Calculated properties

Q: What does r²SCAN give for MoRu3Si2 (P4/mmm)?
A: The volume is 13 Å³/atom.

Q: What does MS-PBEl give for TiCu<sub>3</sub>In<sub>4</sub> (P4/mmm)?
A: The volume is 17 Å³/atom.

Task: estimate the r²SCAN result for Fr<sub>2</sub>RbH<sub>3</sub> (I4/mmm) (ε<sub>biax</sub> = -1% in the (100) plane).
Answer: volume 32 Å³/atom

Task: estimate the MACE-MPA-0 (machine-learned potential) result for SrMgTl<sub>2</sub>Cl<sub>6</sub> (R-3).
Answer: volume 30 Å³/atom

Task: estimate the r²SCAN result for CdHgTe<sub>2</sub> (I-42d).
Answer: volume 35 Å³/atom

Q: What does r²SCAN give for KAlSi (P6<sub>3</sub>/mmc)?
A: The volume is 28 Å³/atom.

Task: estimate the optB88-vdW result for HfTaNi<sub>4</sub>Si<sub>4</sub> (Cmmm).
Answer: volume 13 Å³/atom

Task: estimate the HSE06+D3(BJ) result for HfZrTiTe<sub>6</sub> (P3m1).
Answer: volume 27 Å³/atom